We ran ωB97X-D3(BJ) on gaseous SiH3(NEt2)⁺ (doublet, cation of: (diethylamino)silane) and found that its Hirshfeld charge on Si is 0.46 e, its charge from Hirshfeld population analysis on each terminal H bound to the central Si is -0.03 e, its net charge on the diethylamido moiety from Hirshfeld population analysis is 0.63 e, its integrated spin density on the Si atom (Hirshfeld partitioning) is 0.04, its Hirshfeld Nα − Nβ for each terminal H on the central Si is 0.03 and its Hirshfeld spin population on the NEt2 ligand is 0.92. When an As dangling bond (back-bonds to one As, one Ga and one In) near Al2O3 on In0.5Ga0.5As(001) with an As-terminated surface (1.4 Å into the In0.5Ga0.5As from interface 2, the lower As-terminated (001) face of In0.5Ga0.5As against Al2O3, total charge 0, reaction: among the atoms of As• + HF, a step that breaks As-H and forms As-H) is calculated with r2SCAN (remark: one path at one site in one model; a more direct path may be much lower; more than one step, with one saddle converged; the products have a lower arrangement; only H's modes are counted; not checked against measurements), the vibrational zero-point term in the forward activation barrier for ¹H is -0.111 eV, the ΔZPE of the forward barrier for D is -0.079 eV, the zero-point energy correction to the reverse barrier for hydrogen is -0.108 eV, the zero-point energy correction to the reverse barrier for deuterium is -0.076 eV, the ΔE_ZPE (reaction, H) is -0.004 eV and the ZPE correction to the reaction energy (D) is -0.003 eV. We ran r2SCAN+rVV10 on Ti(OiPr)4 adsorbed on bare C54-TiSi2(001) (coverage 0.64 per nm², intact) (remark: the thin slab distorts; the surface is metastable, as it has a lower form) and found that its surface preparation energy (distortion to the adsorption geometry) is 0.49 eV, its adsorbate strain energy (distortion/interaction analysis) is 3.31 eV, its interaction energy between the distorted adsorbate and distorted surface is -7.66 eV and its non-local van der Waals contribution to the adsorption energy is -1.20 eV. When the gas-phase dissociation dmp⁺ (rearranged) → (CH3)2NCH2CHCH2 + H⁺ (parent molecule: 3-dimethylaminopropyl radical) is calculated with ωB97M-V//ωB97X-D3(BJ) (remark: not checked against measurements), the energy change on dissociation at 0 K is 9.92 eV. When a surface N atom (bonded to 3 Si, and to Hf of the adsorbate; 1.5 Å below the adsorbate-free surface's top heavy atom) beside intact adsorbed HfBr4 on a-Si3N4 surface at coverages of 4.3 nm⁻² for NH2 and 4.3 nm⁻² for NH (surface coverage 0.86 nm⁻²) is calculated with r2SCAN on r2SCAN+rVV10 geometries (remark: one small patch, and a learned potential made the glass; the surface is metastable, as it has a lower form; at best metastable, as a reacted form is lower), the Bader atomic charge q(N) in the electronic ground state is -2.23 e and the Bader charge of N with the core hole (hole charge included) is -1.72 e. When a C atom (bonded to 1 H at 1.08 Å and 3 Si at 1.86 to 1.87 Å; bonded to the added H; 3.9 Å into the 4H-SiC from the interface at the Si face (0001) of 4H-SiC) at a Si vacancy with added 4 H (charge 0; 3.2 Å into the 4H-SiC from the interface at the Si face (0001) of 4H-SiC) in a stack of SiO2/4H-SiC (polar faces) is calculated with r2SCAN ΔSCF on HSE06 geometries (remark: atoms' shifts narrowly missed their lab check; one small model of the interface), the XPS binding-energy shift of C 1s from the same atom's defect-free value is 0.07 eV. We ran HSE06 on r2SCAN geometries on an In atom (neighbours O at 2.07, 2.11, 2.13, 2.16 and 2.22 Å; nearest metal In at 3.25 Å; 3.79 Å from the defect) at an O vacancy (charge +1; the missing O was bonded to 1 In and 3 Zn; nearest metals In at 2.1 Å, Zn at 2.2 Å, Zn at 2.5 Å, Zn at 2.7 Å and Zn at 3.3 Å) in amorphous multicomponent oxide with In, Ga and Zn cations in a mole ratio of 3:1:1 (remark: not checked against measurements; a learned potential made the glass; it may ionize in a larger cell; this method's Ga and In couplings were 30 to 70% too small in two measured radicals; the isotropic part lacks core polarization; this form is never the stable one in HSE06) and found that its A_iso(¹¹⁵In) is 170 MHz, its ¹¹⁵In hyperfine interaction along the principal axis of weakest coupling is 167 MHz, its ¹¹⁵In hyperfine coupling tensor principal component (intermediate in magnitude) is 168 MHz and its largest-magnitude principal value of the ¹¹⁵In hyperfine tensor is 174 MHz. We ran r2SCAN on substitutional Cl on Ni sites at the Σ3 (112)[1-10] STGB in CsCl-structured NiAl (2.49 solute atoms/nm²) (remark: the solute changed the boundary's structure) and found that its shortest Cl–Ni interatomic distance is 2.15 Å, its shortest Cl–Al interatomic distance is 2.29 Å, its Bader charge of the Cl solute is -1.00 e and its dilation normal to the GB plane relative to the clean GB is 0.22 Å. We ran LAK ΔSCF on r2SCAN geometries on an Al atom (bonded to 4 O at 1.74 to 1.82 Å; 3.0 Å into the amorphous Al2O3 from the electrode's outer plane) in a stack of amorphous Al2O3 film with TaN(001) top and bottom electrodes and 4.8 × 10¹⁴ cm⁻² of extra oxygen (remark: atoms' shifts narrowly missed their lab check; one small model of the interface; the stack has a lower, rebuilt form; the shift's zero is unsure by a few tenths of an eV; the frozen core made Al's shifts 12% off in test molecules) and found that its ΔBE(Al 2p) vs. the mean in amorphous Al2O3 at 3–5.5 Å from the metal is 0.15 eV. We ran CCSD(T)//ωB97X-D3(BJ) on the gas-phase dissociative electron attachment e⁻ + PCl3 → PCl2 + Cl⁻ (remark: not checked against measurements) and found that its thermochemical threshold at 0 K is -0.30 eV. When Al-terminated fluorite PtAl2(111) with a flat, clean surface ((Pt) subsurface layer 0.85 Å below the top layer as cut, p(1×1) cell) is calculated with r2SCAN (remark: not checked against measurements), the interband reflection probability of electrons is 0.33. When nonpolar layered hexagonal GaN with its layers held flat and beryllium substituting for 2.08% of the cations and oxygen for 2.08% of the anions (zero external stress, random alloy modelled by one Ga47BeN47O SQS) is calculated with HSE06 on r2SCAN+rVV10 geometries (remark: this method missed its lab check), the computed E_gap (counting any defect levels) is 2.74 eV. We ran PBE0-D3(BJ)/SMD//B3LYP-D4 on the aqueous cleavage of the Si-O bond of Si(OSiH3)F2-OSiH3 (a cluster model of SiO2) by HF with acetic acid (3 further explicit waters, etchant at 1 mol/L, its parts already together, associative path) (remark: this method missed its lab check; the change with temperature is unreliable) and found that its decadic logarithm of the Eyring–Polanyi rate per bond in s⁻¹ at 80 °C with the pre-formed etchant complex at 1 mol dm⁻³ is 4.7. We ran scalar-relativistic r2SCAN on the H–Bi pair (neutral atoms, isolated) (most stable electronic state found, E = 0 for the dissociated atoms) (remark: not checked against measurements) and found that its potential energy of interaction with the atoms 0.3 Å apart is 568.6 eV, its potential energy of interaction with the atoms 0.35 Å apart is 395.2 eV, its potential energy of interaction with the atoms 0.4 Å apart is 281.6 eV and its potential energy of interaction with the atoms 0.45 Å apart is 204.7 eV. We ran ωB97M-V//ωB97X-D3(BJ) on the gas-phase dissociative electron attachment e⁻ + Mo(NtBu)2(OH) → Mo(NtBu)2⁻ + OH (remark: not checked against measurements) and found that its thermochemical threshold at 0 K is 3.43 eV. When the gas-phase dissociation InH2Et → InHEt + H is calculated with r2SCAN-D4//ωB97X-D3(BJ) (remark: not checked against measurements), the BDE at 0 K is 2.88 eV.